Computed values

At the r²SCAN level, CuPdAsO [P4/nmm] ((001)-plane biaxial strain: +1.5%, cell clamped out of plane) shows a density of states N(E) averaged over approximately EF ± 0.2 eV of 0.528 states/eV per atom and a mean biaxial stress (tension positive) of 3.817 GPa.